First-principles data

Task: estimate the PBEsol result for an atomically thin sheet of stannous selenide.
Answer: ionization energy 4.42 eV

Q: What does r2SCAN give for an atomically thin sheet of MgSn3O4 (remark: doubtful)?
A: The ionization energy is 5.60 eV.

Q: What does HSE06 give for a sheet of In3GaSe3S?
A: The ionization energy is 6.47 eV.

Q: What does r2SCAN give for a sheet of GaAsSe2Te (remark: doubtful)?
A: The ionization energy is 5.54 eV.

Q: What does PBEsol give for an atomically thin sheet of BiSb3Te6 (+0.5% biaxial strain in its plane)?
A: The ionization energy is 5.08 eV.

Q: What does PBE give for an atomically thin sheet of chromium(III) oxide chloride?
A: The ionization energy is 5.47 eV.

Task: estimate the r2SCAN result for an atomically thin sheet of SnGeSb4Se8.
Answer: ionization energy 5.22 eV

Task: estimate the revTPSS result for an atomically thin sheet of InSbSeTe2 (on the lattice of BiSbSeTe2) (remark: doubtful).
Answer: ionization energy 5.11 eV